DFT results

Compound	Space group	Case	Method	Peak specific magnetic entropy change (ΔB = 5 T) [J/(kg K)]	Volumetric ΔS_max magnitude (0–5 T) [mJ/(cm³ K)]
calcium nickel oxide CaNiO2	Fd-3m	couplings: orders-hse06, transition: Curie, tesla: 5	classical Monte Carlo in a field (on HSE06's couplings and r2SCAN+U's moments)	16.2	79